First-principles data

formula & symmetry & theory & total magnetic moment per atom [μB/atom] \\
\hline
monoclinic PdCoBr₄ & C2/c, monoclinic & r2SCAN+U+rVV10 & 0.00 \\
tetragonal InCoSc₂ & P4/mmm, tetragonal & r²SCAN & 0.25 \\
perovskite CrYO₃ & - & r2SCAN+U & 0.00 \\
SrCd2MnF8 & I-4 & r2SCAN+U & 0.42 \\
tetragonal ZrMg₃Sc₄ & P4/mmm, tetragonal & r²SCAN & 0.00 \\
monoclinic VScAc₂O₆ & P2₁/c, monoclinic & r2SCAN+U & 0.00 \\
TiNb6Rh & Cmmm & r²SCAN & 0.10 \\
Sr2NpTiO6 & C2/m & r2SCAN+U & 0.00 \\
monoclinic SnAu₆Mn & C2/m, monoclinic & r²SCAN & 0.56 \\
CuIrO4 & I41md & r²SCAN & 0.00 \\
hexagonal PtCa₆As₂ & P6̄2m, hexagonal & r2SCAN+rVV10 & 0.08 \\
tetragonal PtNi₂Fe & I4̄m2, tetragonal & r²SCAN & 1.25 \\